Crystal & Space group & Method & Ti 3d orbital occupancy per atom & Centroid of the occupied Ti 3d PDOS (E$_F$ = 0) [eV] & Ta 5d orbital occupancy per atom & Centroid of the occupied Ta 5d PDOS (E$_F$ = 0) [eV] & Pd 4d orbital occupancy per atom & Centroid of the occupied Pd 4d PDOS (E$_F$ = 0) [eV] \\
\hline
PdTa$_2$Ti$_5$ & No. 42 & r2SCAN & 2.9 & -1.35 & 4.3 & -1.53 & 9.1 & -3.88 \\